Computed values

tungsten diselenide [P6̄m2, no. 187] by r2SCAN+rVV10 and r2SCAN → electron Fröhlich coupling constant 0.015, e⁻ polaron binding energy 0.47 meV, polaron mass for electrons 0.58 m₀, hole polaron coupling constant (Froehlich alpha) 0.021, hole polaron stabilization energy 0.65 meV, hole polaron effective mass 1.1 m₀